Formula  Space group  Theory  Magnetic moment [μB per atom]
monoclinic FePt<sub>2</sub>Ni<sub>8</sub>  No. 12  DFT-PBEsol  0.76